First-principles data

compound & symmetry & case & theory & E_vac − E_F [eV] \\
\hline
RuIr & P-3m1 & (10-10) surface, 9.4 Å film & r²SCAN+rVV10 & 5.22 \\